{"formula": "AlEt3 adsorbed on bare monoclinic HfO2(001)", "case": "adsorbed as the whole molecule, 0.95 per square nanometre", "xc": "HSE06-D3//r2SCAN+rVV10", "remark": "not checked against measurements; counts from the monomer, though the vapour can be largely dimers; the surface is metastable, as it has a lower form; at best metastable, as a reacted form is lower in r2SCAN+rVV10", "adsorption energy (negative if bound) [eV]": -2.82}
{"formula": "Zr(NMe2)4 adsorbed on fluorinated rutile SnO2(110), with 4.7 terminal F and 4.7 bridging F per nm²", "case": "adsorbed as the whole molecule, 0.78 per square nanometre", "xc": "r2SCAN+rVV10", "remark": "not checked against measurements; a lower structure may have been missed; depends on the slab's thickness; at best metastable, as a reacted form is lower in r2SCAN+rVV10", "adsorption energy (negative if bound) [eV]": -2.83}
{"formula": "SiH2(NHtBu)2 adsorbed on bare β-Ga2O3(010)", "case": "adsorbed as the whole molecule, 0.49 per square nanometre", "xc": "ωB97M-V//r2SCAN+rVV10", "remark": "not checked against measurements; the surface is metastable, as it has a lower form; at best metastable, as a reacted form is lower in r2SCAN+rVV10; a bond of the surface opens", "adsorption energy (negative if bound) [eV]": -3.61}
{"formula": "H2 adsorbed on the H-precovered (11.7 nm⁻²), Al/Ir-terminated IrAl(110) surface", "case": "cell cross-section 1.02 nm^2", "xc": "r2SCAN+rVV10//rev-vdW-DF2", "remark": "the same calculation in rev-vdW-DF2 missed its lab check on clean surfaces", "adsorption energy (negative if bound) [eV]": -0.06}
{"formula": "AlCl3 adsorbed on Al-terminated RuAl(100) precovered with 1.9 PF3 per nm²", "case": "1.07 nm² cell", "xc": "rev-vdW-DF2", "remark": "this method missed its lab check on clean surfaces", "adsorption energy (negative if bound) [eV]": -2.47, "change in adsorption energy from the clean surface (positive if weaker) [eV]": 0.07}
{"formula": "HCl on Ru/Si-terminated CsCl-type RuSi(110) precovered with 6.2 P atoms per square nanometre", "case": "cell cross-section 0.97 nm^2", "xc": "rev-vdW-DF2", "remark": "this method missed its lab check on clean surfaces", "adsorption energy (negative if bound) [eV]": -0.27}
{"formula": "CoCp(CO)2 adsorbed on Si-terminated CoSi2(111) precovered with 6.1 I per nm²", "case": "cell cross-section 1.49 nm^2", "xc": "rev-vdW-DF2", "remark": "this method missed its lab check on clean surfaces; the search may have missed a lower arrangement of the layer", "adsorption energy (negative if bound) [eV]": -0.52}
{"formula": "adsorbed CH3NCH2 on the Si-terminated (110) surface of Mo3Si at a preadsorbed Si coverage of 14.8 atoms nm⁻²", "case": "cell cross-section 1.35 nm^2", "xc": "r2SCAN+rVV10//rev-vdW-DF2", "remark": "the same calculation in rev-vdW-DF2 missed its lab check on clean surfaces; the surface itself rearranges; the layer has a lower arrangement that the search missed", "adsorption energy (negative if bound) [eV]": -2.00, "change in adsorption energy from the clean surface (positive if weaker) [eV]": -0.26}
{"formula": "H2 adsorbed on Al/Ni-terminated NiAl(110) precovered with 4.3 N(CH3)2 per nm²", "case": "0.94 nm² cell", "xc": "r2SCAN+rVV10//rev-vdW-DF2", "remark": "the same calculation in rev-vdW-DF2 missed its lab check on clean surfaces", "adsorption energy (negative if bound) [eV]": -0.05, "change in adsorption energy from the clean surface (positive if weaker) [eV]": -0.02}
{"formula": "C2H4 on fluorinated cubic bixbyite Y2O3(111) with F_br at 3.1 nm⁻²", "case": "adsorbed as the whole molecule, 0.52 per square nanometre", "xc": "ωB97M-V//r2SCAN+rVV10", "remark": "not checked against measurements", "adsorption energy (negative if bound) [eV]": -0.58}
{"formula": "H2O on the hfac-covered Rh(211) surface (1.7 hfac nm⁻²)", "case": "1.78 nm² cell, hfac: hexafluoroacetylacetonate", "xc": "rev-vdW-DF2", "remark": "this method missed its lab check on clean surfaces; the layer rearranges into a lower form than its reference; the search may have missed a lower arrangement of the layer", "adsorption energy (negative if bound) [eV]": -1.06}
{"formula": "SiH2I2 adsorbate on the Si-terminated (011) surface of PtSi (axis setting b < a < c) precovered with 17.7 Pt atoms per nm²", "case": "cell cross-section 1.58 nm^2", "xc": "optB88-vdW//rev-vdW-DF2", "remark": "the same calculation in rev-vdW-DF2 missed its lab check on clean surfaces; an adsorbed state may be short-lived; it may split as it lands", "adsorption energy (negative if bound) [eV]": -1.43, "change in adsorption energy from the clean surface (positive if weaker) [eV]": -0.76}
{"formula": "SiH2(NEt2)2 adsorbed on a free monolayer of WSe2", "case": "adsorbed as the whole molecule, 0.66 per square nanometre", "xc": "RPBE-D3//r2SCAN+rVV10", "remark": "not checked against measurements", "adsorption energy (negative if bound) [eV]": -0.78}
{"formula": "O3 over fluorinated m-ZrO2(001) (7.5 F_br per nm²)", "case": "adsorbed as the whole molecule, 0.93 per square nanometre", "xc": "RPBE-D3//r2SCAN+rVV10", "remark": "not checked against measurements", "adsorption energy (negative if bound) [eV]": -0.28}
{"formula": "Cu(P(CH3)3)(acac) adsorbed on Al-terminated θ-CuAl2(001) precovered with 21.9 Cu per nm²", "case": "1.83 nm² cell, acac: acetylacetonate", "xc": "optB88-vdW//rev-vdW-DF2", "remark": "the same calculation in rev-vdW-DF2 missed its lab check on clean surfaces; the surface itself rearranges; a bond is so stretched that an adsorbate may be little more than its pieces; the layer rearranges into a lower form than its reference; an adsorbed state may be short-lived; it may split as it lands; the layer is metastable", "adsorption energy (negative if bound) [eV]": -2.95}
{"formula": "HCl adsorbed on Si-terminated NbSi2(10-12) precovered with 9.1 Cl per nm²", "case": "1.53 nm² cell", "xc": "rev-vdW-DF2", "remark": "this method missed its lab check on clean surfaces; the surface itself rearranges; the layer rearranges into a lower form than its reference; the search may have missed a lower arrangement of the layer; may include a further rebuilding of the surface", "adsorption energy (negative if bound) [eV]": -0.16, "change in adsorption energy from the clean surface (positive if weaker) [eV]": 0.07}
{"formula": "AlCl3 adsorbed on Al-terminated γ-TiAl(110) precovered with 8.8 Cl per nm²", "case": "1.37 nm² cell", "xc": "RPBE//rev-vdW-DF2", "remark": "the same calculation in rev-vdW-DF2 missed its lab check on clean surfaces; the surface itself rearranges; the layer rearranges into a higher form than its reference, and a lower one may exist; an adsorbed state may be short-lived; the layer has a lower arrangement that the search missed; the search may have missed a lower arrangement of the layer; may include a further rebuilding of the surface; the layer is metastable", "adsorption energy (negative if bound) [eV]": 1.24, "change in adsorption energy from the clean surface (positive if weaker) [eV]": 2.46}
{"formula": "BH3 adsorbed on a (110) molybdenum surface already carrying 2.3 acetylacetonate groups per square nanometer", "case": "1.75 nm² cell, acac: acetylacetonate", "xc": "optB88-vdW//rev-vdW-DF2", "remark": "the same calculation in rev-vdW-DF2 missed its lab check on clean surfaces; the layer has a lower arrangement that the search missed", "adsorption energy (negative if bound) [eV]": -2.73}
{"formula": "Hf(NMe2)4 adsorbed on GaAs(100)-(2×2), ending in As dimers with one H each", "case": "coverage 0.78 per nm², intact", "xc": "RPBE-D3//r2SCAN+rVV10", "remark": "not checked against measurements", "adsorption energy (negative if bound) [eV]": -0.84}
{"formula": "CH3OH on Ru(10-15) with 1.2 DMBD nm⁻² preadsorbed", "case": "1.69 nm² cell, dmbd: 2,3-dimethylbutadiene", "xc": "optB88-vdW//rev-vdW-DF2", "remark": "the same calculation in rev-vdW-DF2 missed its lab check on clean surfaces", "adsorption energy (negative if bound) [eV]": -0.99}
{"formula": "RhCl3 on Si-terminated MnP-type RhSi(011) (cell axes b < a < c) pre-covered with 15.2 H/nm²", "case": "cell cross-section 1.58 nm^2", "xc": "rev-vdW-DF2", "remark": "this method missed its lab check on clean surfaces; an adsorbed state may be short-lived", "adsorption energy (negative if bound) [eV]": -3.62}
{"formula": "InMe3 adsorbed on hydroxylated α-Al2O3(0001), with 5.1 terminal OH and 5.1 bridging OH per nm²", "case": "adsorbed as the whole molecule, 0.73 per square nanometre", "xc": "r2SCAN+rVV10", "remark": "not checked against measurements; partly dissociated, with a bond stretched by over 18%; a bond of the surface opens", "adsorption energy (negative if bound) [eV]": -1.13}
{"formula": "Hf(NEtMe)4 adsorbed on bare In0.5Ga0.5As(110)", "case": "coverage 0.51 per nm², intact", "xc": "rev-vdW-DF2//r2SCAN+rVV10", "remark": "the same calculation in r2SCAN+rVV10 missed its lab check; the alloy is an ordered stand-in", "adsorption energy (negative if bound) [eV]": -1.26}
{"formula": "CCTBA on a clean Ta(110) surface", "case": "adsorbed as the whole molecule, 0.81 per square nanometre", "xc": "vdW-DF2", "remark": "the same calculation in r2SCAN+rVV10 missed its lab check; partly dissociated, with a bond stretched by over 18%; at best metastable, as a reacted form is lower in r2SCAN+rVV10", "adsorption energy (negative if bound) [eV]": -6.64}